Simulation summary

When Fr2TlAs (Amm2) is calculated with HSE, the calculated band gap is 0.49 eV.

We ran r²SCAN on SrPtAs (P63/mmc) and found that its mean Bader basin volume (Sr) is 18.6 Å³, its mean Bader basin volume (Pt) is 27.9 Å³ and its mean Bader basin volume (As) is 24.5 Å³.

When Cu3RuCl2F6 (C2/m) is calculated with r²SCAN, the volume is 14.5 Å³/atom.

We ran r²SCAN on Sc6RuIn2 (P-62m) and found that its wavelength (dip in reflectance) is 520 nm and its reflectance (dip in reflectance) is 40 %.

We ran r2SCAN+U+rVV10 on Rb2GaTiCl6 (C2/m) and found that its nearest neighbours (Ti–Cl) is 2.42 Å, its nearest neighbours (Ga–Cl) is 2.83 Å and its nearest neighbours (Rb–Cl) is 3.33 Å.

When V2CrNi9 (P4/mmm) is calculated with r²SCAN, the width of hyperbolic range is 0.00 eV and the mean interband ε2 from 800 to 2500 nm is 59.

When ZrNi2Pt (Cmcm) is calculated with r²SCAN, the calculated band gap is 0.00 eV.

When silver tetracyanoborate (AgBC4N4) (P-43m) is calculated with r²SCAN, the mean Bader basin volume (Ag) is 23.4 Å³, the mean Bader basin volume (B) is 2.0 Å³, the mean Bader basin volume (C) is 12.9 Å³ and the mean Bader basin volume (N) is 23.8 Å³.

When Ca2Pt3ZnSi4 (P-4m2) is calculated with r²SCAN, the elastic constant (C11) is 188 GPa, the elastic constant (C12) is 68.2 GPa, the elastic constant (C13) is 108 GPa, the elastic constant (C33) is 202 GPa, the elastic constant (C44) is 51.4 GPa and the elastic constant (C66) is 27.5 GPa.

We ran r2SCAN+U on RaLa2Fe2O7 (I4/mmm) and found that its electron density of states mass is 29 m_e, its effective density of conduction states at 300 K is 3.9e+21 per cm³, its distance to the next conduction band of its spin is 0.00 eV, its hole mass is 1.2 m_e, its hole density of states mass is 2.8 m_e and its effective density of valence states at 300 K is 1.2e+20 per cm³.

When Y2MgPtO6 (R3) is calculated with r2SCAN shifted to the HSE06 gap, the onset of direct absorption at 1 per μm is 4.26 eV, the calculated onset above band gap is 0.20 eV, the onset of direct absorption at 10 per μm is 4.55 eV, the direct absorption at 589 nm is 0.00 per μm and the efficiency of an ideal solar cell 0.5 μm thick by direct absorption is 0.0 %.

We ran r²SCAN on Mg5CuAu6 (Immm) and found that its elastic constant (C11) is 161 GPa, its elastic constant (C12) is 90.7 GPa, its elastic constant (C13) is 44.6 GPa, its elastic constant (C22) is 116 GPa, its elastic constant (C23) is 92.7 GPa and its elastic constant (C33) is 157 GPa.